Simulation summary

optB88-vdW run on K2TaNbO6 (space group R3) finished: mean atomic volume = 15.3 Å3/atom
MS-PBEl run on RbCrS₂ (space group R3m), under biaxial strain of -1% in the (10-10) plane finished: maximum site-projected spin moment = 3.049 μ_B, strain energy = 1.635 meV atom⁻¹, average in-plane stress (tensile positive) = -1.189 GPa
r²SCAN run on TaSi₃Ge₄ (space group R3m) (remark: without LO-TO splitting) finished: maximum zone-center phonon frequency (no LO-TO splitting) = 403 cm⁻¹
GGA-PBEsol run on Li2SnI4 (space group C2/m) (remark: without LO-TO splitting) finished: maximum zone-center phonon frequency (no LO-TO splitting) = 301 cm⁻¹